{"compound": "GaAs (F-43m) with a substitutional tellurium concentration of 1.4×10²¹ cm⁻³ (6.25% of the arsenic sublattice)", "system": "periodic array of neutral dopants, at the undoped r2SCAN lattice, no spin-orbit coupling", "method": "TASK on r2SCAN geometries", "remark": "not checked against measurements; the sampled k-points may miss some valleys", "Fermi level above the conduction band edge [eV]": 0.754}